Calculated properties

With r2SCAN+rVV10, we obtain for the reaction PH3(g) → PH2* + H* (dissociative adsorption; PH2 goes to the Si atom and H to the C atom) at an atom of a step's edge and the lower terrace's nearest (bare C and bare Si) on otherwise H-passivated 4H-SiC(0001) surface with bilayer-high steps (2.62 nm² slab cell) (remark: not checked against measurements) an E_ads before reaction (negative = bound) of -1.44 eV and a reaction energy relative to the separated reactants of -3.53 eV. Calculations on Ir in an interstitial position in beta-silicon nitride (total magnetic moment 0 μB for q = +3 and 1 μB for q = +2) with DFT-r2SCAN (remark: the carrier changes its orbital on the way; such barriers missed their lab check, and real ones can be far lower) yield a ΔE_b for hole capture, q = +2 (classical, from potential energy curves along the configuration coordinate) of 0.27 eV and a Marcus barrier for valence-band hole capture by the +2 charge state of 0.26 eV. Calculations on MoO2Cl2* + H* → MoO2Cl* + HCl* on Mo(110) predosed to 10.7 H per nm² (simulation cell of 1.12 nm² in the surface plane) with harmonic transition-state theory on rev-vdW-DF2 (remark: this method missed its lab check on clean surfaces' barriers; the layer rearranges into a higher form than its reference, and a lower one may exist; it may split as it lands; only an estimate, as no saddle converged; may be too fast, as any rise to the separated fragments isn't counted) yield a log10 k_fwd (s⁻¹ per site, unit coverages) at 200 °C of -7.4, a log10 k_fwd (s⁻¹ per site, unit coverages) at 300 °C of -3.3 and a log10 k_fwd (s⁻¹ per site, unit coverages) at 400 °C of -0.5. Calculations on AlAu (space group P2_1/m) (0.2 at.% Al-rich, unit cell with β = 92°) with PBEsol + transition-state theory with r2SCAN vibrations (remark: the same calculation in r2SCAN missed its lab check on diffusion in compounds; a lower path may exist) yield a Arrhenius activation energy at 300 °C of the net-transport (not tracer) diffusivity of Al (across (100)) of 1.99 eV, a log10 of the net-transport (not tracer) diffusivity of Al in cm²/s at 100 °C (across (100)) of -26.7, a log10 of the net-transport (not tracer) diffusivity of Al in cm²/s at 300 °C (across (100)) of -17.5 and a log10 of the net-transport (not tracer) diffusivity of Al in cm²/s at 400 °C (across (100)) of -14.9. With r2SCAN+rVV10//rev-vdW-DF2, we obtain for the reaction TiI4* + Si* → TiI3* + SiI* on Si-terminated C49-TiSi2(021) (axes a < c < b) (remark: this method puts whole depositions too far uphill; the surface itself rearranges) a ΔE_r (each adsorbed species calculated separately) of -0.27 eV. Calculations on the reaction HfCl4 → HfCl3* + Cl* at a full inhibitor layer of trimethylamine (bound by NMe3 → C3H8N* + ½ H2; 3.2 per nm²) on bare Ru(0001) (1.57 nm² cell) with optB88-vdW//r2SCAN+rVV10 (remark: not checked against measurements; the inhibitors move aside, over an unknown barrier; the top may be a constrained point on the way into the layer) yield an E_TS relative to the separated reactants of -0.45 eV and a ΔE_TS = E_TS(with inhibitor) − E_TS(without inhibitor), best site on each surface of 1.80 eV. With r2SCAN+rVV10//rev-vdW-DF2, we obtain for the decomposition of adsorbed SiH2Cl2 to adsorbed SiHCl2 and adsorbed H on silicon-terminated HfSi(210) (indexed with b < c < a) (remark: not checked against measurements) a ΔE_r (each adsorbed species calculated separately) of -0.14 eV. With DFT-r2SCAN, we obtain for an H atom (neighbours Ga at 1.59 Å (which has 3 O), Zn at 1.84 Å (4 O); nearest O at 2.49 and 2.59 Å) at an O vacancy holding one H (charge -1; as H on metal; the missing O was bonded to 2 Ga and 2 Zn; nearest metals Zn at 1.3 Å, Zn at 1.6 Å, Ga at 2.3 Å, In at 2.8 Å and Ga at 3.2 Å) in InGaZnO4 (amorphous, quench rate = 3 K/ps) (remark: such values missed their lab check, which had only other elements; a learned potential made the glass; it may ionize in a larger cell; metals trap two of the electrons, and in HSE06 such forms are almost never as stable as charge +1) a ²H quadrupole coupling constant C_Q of 0.086 MHz and an electric field gradient asymmetry parameter of 0.05. With r2SCAN+rVV10//rev-vdW-DF2, we obtain for CCHCHCC(a) → CHCC(a) + CHC(a), NiAl(110), Al/Ni termination (remark: not checked against measurements) a ΔE_r (each adsorbed species calculated separately) of 0.62 eV. Calculations on Ti in an interstitial position in boron carbide (space group Cm) with DD-RSH-CAM (remark: a lower state may be missing; less sure for a partly filled d or f shell; this method missed its lab check) yield a transition level ε(0/-1) measured from the VBM of 2.64 eV, a transition level ε(0/-1) measured down from the CBM of 1.38 eV, a transition level ε(-1/-2) measured from the VBM of 3.47 eV and a transition level ε(-1/-2) measured down from the CBM of 0.55 eV. With PBEsol on HSE06 geometries, we obtain for interstitial H (charge -1; 0.9 Å into the amorphous Si3N4 from the interface at the metal face (0001) of Al0.25Ga0.75N; nearest its centre are H at 0.0 Å, Si at 1.5 Å and H at 2.1 Å) in a stack of Si3N4 on the polar faces of Al0.25Ga0.75N (remark: atoms' shifts narrowly missed their lab check; one small model of the interface; a bond of the stack has broken) a defect-induced initial-state Si 2p core-level shift for one atom 3.5 Å from the defect center of -0.64 eV. Calculations on a surface Rh atom (bonded to 9 Rh, and to C of the adsorbate; 0.2 Å above the adsorbate-free surface's top heavy atom; one of 2 alike) beside intact adsorbed CoCp(CO)2 on clean Rh(111) (adsorbed at a surface density of 1.01 × 10¹⁴ per cm²) with r2SCAN+rVV10 (remark: at best metastable, as a reacted form is lower) yield a d_min(Rh–Rh) of 2.67 Å, a d_max(Rh–Rh) of 2.80 Å and an interatomic distance of the Rh-C bond (substrate to adsorbate) of 1.93 Å. Calculations on acetylacetone (enol) adsorbed on Si(111), with one Cl on each top Si atom (associative (non-dissociative) adsorption at 0.87 nm⁻²) with r2SCAN+rVV10 yield a net Bader charge of the adsorbate of 0.01 e and a shift in the local vacuum level above the surface upon adsorption of -0.05 eV. Calculations on the threading mixed (a+c) dislocation in AlN (space group P63mc) (Burgers vector 1/3⟨11-23⟩, line along [0001], glide plane (1-100), lowest core structure found, dipole array with cores 17 Å apart) with HSE06 on r2SCAN geometries (remark: this method missed its lab check) yield a highest occupied electronic state of the two cores, referenced to the bulk valence band edge (bulk E_g = 5.59 eV) of 0.70 eV and a lowest unoccupied state above the bulk valence band maximum, over both dislocation cores, for a bulk band gap of 5.59 eV of 4.72 eV. With B2GP-PLYP-D3(BJ)//ωB97X-D3(BJ), we obtain for gaseous Ta(O)H⁻ (doublet, anion of: hydridooxotantalum) (remark: spin-contaminated) an electronic energy of the S = 3/2 state relative to the S = 1/2 state of 0.37 eV. With a collision-limit estimate on PBE0-D3(BJ), we obtain for the gas-phase reaction V(NtBu)Et3 → V(NtBu)Et2 + Et (remark: not checked against measurements) an upper bound on log10(k∞/s⁻¹) at 200 °C of -3.2, an upper bound on log10(k∞/s⁻¹) at 300 °C of 0.8 and an upper bound on log10(k∞/s⁻¹) at 400 °C of 3.6. With binary-encounter-Bethe (BEB) theory on Hartree-Fock orbitals with an ωB97M-V threshold, we obtain for gaseous Pt(OAc)2 (name: bis(acetato)platinum) (remark: not checked against measurements; Hartree-Fock's electronic state may differ from DFT's) an electron-impact total ionization cross section (TICS) at 10 eV of 0.117 Å², an electron-impact total ionization cross section (TICS) at 12 eV of 0.442 Å², an electron-impact total ionization cross section (TICS) at 15 eV of 1.55 Å², an electron-impact total ionization cross section (TICS) at 20 eV of 4.86 Å², an electron-impact total ionization cross section (TICS) at 30 eV of 10.8 Å² and an electron-impact total ionization cross section (TICS) at 50 eV of 16.6 Å². With LAK on r2SCAN geometries, we obtain for an O atom (bonded to 1 Ga and 3 Zn; to 1 Ga and 2 Zn without the defect; 2.76 Å from the defect) at an O vacancy holding two H (charge +2; as one H on metal and a hydroxyl; the missing O was bonded to 2 Ga and 1 Zn; nearest metals Ga at 1.8 Å, Zn at 1.9 Å, Ga at 2.0 Å, Ga at 3.2 Å and Ga at 3.4 Å) in a-In–Ga–Zn–O with cation ratio In:Ga:Zn = 1:1:4 (remark: such values missed their lab check; a learned potential made the glass) a NQCC C_Q for ¹⁷O of -3.29 MHz. With HISS, we obtain for an O vacancy with added S near the interface of amorphous Al2O3 on amorphous InGa3Zn2O8 (0.7 Å into the amorphous Al2O3 from interface 1) (remark: one site in one model; a metastable level in HSE06; includes a wider rearrangement of the stack; the same calculation in HSE06 missed its lab check) a thermodynamic charge-state transition energy (+1/0) measured from the valence band top of amorphous InGa3Zn2O8 of 1.62 eV. With one-shot HSE06 on r2SCAN+rVV10 orbitals and geometries, we obtain for a substrate-free ZrO2 film with a thickness of 4 cation layers, cut parallel to the (101) plane of the polar Pca21 crystal (c as the polar axis, uptake of 3 H2O per surface plus transfer of 1 H⁺ from the positive to the negative surface, cell area 37 Å²) (remark: not checked against measurements) a surface energy γ (mean of both faces, relative to the crystal and free H2O at 0 K) of -0.04 J/m2, an energy measured from the monoclinic (P21/c) bulk and a reservoir of free H2O at 0 K of 42.4 meV per cation, a polymorph energy of the bulk from which the slab was cut, measured from the monoclinic (P21/c) bulk of 62.4 meV per cation and an E_ads(H2O) per cell vs. the bare slab (negative = favourable) of -7.661 eV. Calculations on the reaction GeCl2(g) + H* → GeHCl2* (insertion in a surface bond) at a surface Ge atom on hydrogen-covered germanium (110) surface (1.36 nm² slab cell) with r2SCAN+rVV10 yield a ΔE_ZPE of the intrinsic activation barrier (adsorbed state → TS) of -0.03 eV, a ZPE(TS) − ZPE(separated reactants) of -0.02 eV, a ZPE correction to the adsorption energy of the unreacted adsorbed state of 0.01 eV and a zero-point correction to ΔE_rxn, from the separated reactants to the product of 0.05 eV. With DD-r2SCAN, we obtain for a vacancy of Al in α-Al2O3 (space group R-3c) (in its lowest form at each charge) (remark: not checked against measurements) a transition level ε(-2/-3) measured from the VBM of 2.98 eV, a pressure coefficient of the (-2/-3) transition level relative to the valence band maximum of 7 meV/GPa and a pressure coefficient of the (-2/-3) transition level relative to the conduction band, as depth below the CBM of 43 meV/GPa. Calculations on the transition state in the aqueous cleavage of the Si-O bond of Si(CH3)3-OSiH3 (a cluster model of a low-k organosilicate) by water (helped by F⁻) (3 further explicit waters, etchant at 1 mol/L, direct path with no adduct; at this point: Si-O forms, Si-O breaks and H transfer) with ωB97M-V/SMD//B3LYP-D4 yield a Wiberg bond order (WBO) of the silicon–oxygen bond to the leaving group of 0.22, an IAO charge on the central Si atom of 1.52 e, a leaving O atom charge (IAO) of -1.02 e and a forming-bond Si–O Wiberg index of 0.52. With rev-vdW-DF2, we obtain for CH3CH(CH3)NCHCH(ads) → CH3C(CH3)NCHCH(ads) + H(ads) on Si-terminated NiSi2(111) a d_TS(C-H), breaking bond of 1.71 Å, an imaginary frequency of the transition state (magnitude, rigid slab) of 561 cm^-1, a q_ads(TS), net Bader charge of -1.51 e and a ZPE correction to E_a,fwd of -0.18 eV.